Simulation summary

[r2SCAN meta-GGA] InGaSb2 in C222: lattice constant a = 3.169 Å, lattice constant b = 24.05 Å, lattice constant c = 8.056 Å
[r2SCAN meta-GGA] Pd3Pt12V in P4/mmm: lattice constant a = 3.912 Å, lattice constant c = 15.70 Å
[HSE06 hybrid DFT] Li3Cs2I5 in C2/m, Te-for-I substitution (3-fold site), 10% Te doping: lattice constant a = 16.81 Å, lattice constant b = 4.894 Å, lattice constant c = 10.77 Å, mean distance from the doped site to its 3 nearest neighbours = 2.873 Å, change in volume per atom = 1.849 %
[r2SCAN meta-GGA] AuCu3 in P63/mmc: lattice constant a = 5.281 Å, lattice constant c = 4.315 Å
[r2SCAN meta-GGA] B4 MgSe: lattice constant a = 4.223 Å, lattice constant c = 6.813 Å [experiment: a = 4.145, c = 6.723 Å (hexagonal)]
[GGA-PBEsol] Zn4Au2Zr3, thin (001)-oriented layer, ~14 Å thick ({10-11} of the parent hexagonal lattice): lattice constant a = 4.477 Å, lattice constant b = 9.699 Å, mean distance to the nearest neighbour = 2.662 Å, height between the outermost atoms = 12.20 Å
[HSE06 hybrid DFT] wolframite-type MgMoO4 in P2/c: lattice constant a = 4.691 Å, lattice constant b = 5.699 Å, lattice constant c = 4.871 Å
[r2SCAN meta-GGA] TiZr5HfN7 in Cm, C-for-N substitution (site 6 of 7), 1 out of 21: lattice constant a = 5.564 Å, lattice constant b = 3.213 Å, lattice constant c = 18.41 Å, mean distance from the doped site to its 6 nearest neighbours = 2.260 Å, change in volume per atom = 0.447 %
[r2SCAN meta-GGA] Zn3Cu2Hf3 in P-62m, Fe-for-Cu substitution, 1 out of 6: lattice constant a = 6.577 Å, lattice constant c = 3.547 Å, mean distance from the doped site to its 9 nearest neighbours = 2.587 Å, change in volume per atom = -0.376 %
[r2SCAN meta-GGA] SrRuGe3 in I4mm, Os substituting for Ru, 1 in 5: lattice constant a = 4.479 Å, lattice constant c = 10.13 Å, mean distance from the doped site to its 5 nearest neighbours = 2.449 Å, change in volume per atom = 0.246 %
[r2SCAN meta-GGA] Pd2Ge in P31m, Sn substituting for Pd (11-fold site), 1 in 18: lattice constant a = 6.911 Å, lattice constant c = 3.338 Å, mean distance from the doped site to its 11 nearest neighbours = 2.867 Å, change in volume per atom = 1.969 %
[r2SCAN meta-GGA] K2TiFeO6 in P4mm: lattice constant a = 3.604 Å, lattice constant c = 10.63 Å
[r2SCAN meta-GGA] Ga4Pd6Y in P-6m2, Zn-for-Ga substitution (9-fold site), 1 out of 12: lattice constant a = 7.276 Å, lattice constant c = 3.882 Å, mean distance from the doped site to its 9 nearest neighbours = 2.574 Å, change in volume per atom = -0.105 %
[r2SCAN meta-GGA] Ni4RhHf in F-43m, Ir-for-Rh substitution, 1 out of 4: lattice constant a = 6.672 Å, mean distance from the doped site to its 16 nearest neighbours = 2.792 Å, change in volume per atom = -0.013 %
[r2SCAN meta-GGA] Nb8CN3 in P-3m1, O-for-N substitution (site 2 of 2), 1 out of 12: lattice constant a = 3.129 Å, lattice constant c = 19.54 Å, mean distance from the doped site to its 6 nearest neighbours = 2.219 Å, change in volume per atom = 0.044 %
[r2SCAN+rVV10] Mo2WSe2Te4 in P3m1, S-for-Te substitution (site 2 of 4), 1 out of 28: lattice constant a = 3.441 Å, lattice constant c = 21.49 Å, mean distance from the doped site to its 3 nearest neighbours = 2.398 Å, change in volume per atom = -0.550 %